At the r²SCAN+SOC level, an In-for-Zn substitution in orthorhombic K2ZnGe2O6 (C222_1) (substituted fraction x = 1/4) (remark: doubtful: it includes the strain energy of another functional's geometry) shows a substitutional energy of 1.7 eV.
According to PET-OMat-S (machine-learned potential), an As-for-Te substitution (3-fold site) in triclinic AgInZrTe3 (P-1) (substituted fraction x = 1/18) has a substitutional energy of 0.6 eV.
According to PET-OMAD-S+D3(BJ) (machine-learned potential), a Bi-for-Te substitution (site 1 of 2) in monoclinic Al2Te2BrI (Cm) (substituted fraction x = 1/12) has a substitutional energy of 1.7 eV.
According to mBEEF, Pd substituting for B in cubic BAs (F-43m) (1 in 27) (remark: doubtful: it includes the strain energy of another functional's geometry) has a substitutional energy of 2.4 eV.
At the PET-OMat-S (machine-learned potential) level, Tl substituting for Cd (site 1 of 4) in Cd4Zn3Te7 (R3m) (1 in 12) shows a substitutional energy of 1.1 eV.
According to PBEsol, a S-for-O substitution (site 3 of 3) in monoclinic SrTeO3 (strontium tellurite) (P2_1/c) (substituted fraction x = 1/24) has a substitutional energy of 2.4 eV.
At the HSE06 level, Sb substituting for Si (site 3 of 10) in Si5C (Cm) (1 in 30) (remark: doubtful: it includes the strain energy of another functional's geometry) shows a substitutional energy of 1.8 eV.
According to r²SCAN+D4, an As-for-Se substitution in hexagonal NaSe (disodium diselenide) (P6_3/mmc) (substituted fraction x = 1/16) (remark: doubtful: it includes the strain energy of another functional's geometry) has a substitutional energy of 1.7 eV.